Calculated properties

Within harmonic transition-state theory on optB88-vdW//rev-vdW-DF2, the reaction Rh(C2H4)(acac)* → Rh(C2H4)* + acac* on Rh(211) (acac: acetylacetonate) (remark: the same calculation in rev-vdW-DF2 missed its lab check on barriers) is found to have a log10(k$_1$/s⁻¹), forward step, T = 200 °C of 9.9, a log10(k$_1$/s⁻¹), forward step, T = 300 °C of 10.5, a log10(k$_1$/s⁻¹), forward step, T = 400 °C of 10.9 and a lg(k$_{rev}$/s⁻¹) at 300 °C, site-normalised, unit coverages of 6.7.